Within PBEsol on HSE06 geometries, Al$_{La}$-Y$_{La}$ in hexagonal La$_2$O$_3$ (P$\bar{3}$m1) (charge +1, spin 1/2, about C1 symmetry, nucleus: La with 7 O at 2.37 to 2.87 Å, 2.58 Å from the atom with the most spin) (remark: a lower, rearranged state exists; the isotropic part lacks core polarization) is found to have a ¹³⁹La isotropic hyperfine coupling constant of -14.1 MHz and an anisotropic HF constant b of ¹³⁹La (defined by A∥ = a + 2b) of -1.12 MHz.